Computed values

rhombohedral Nb3W(0001) surface (R-3m), 4.6 Å thick; GGA-PBEsol; work function 3.67 eV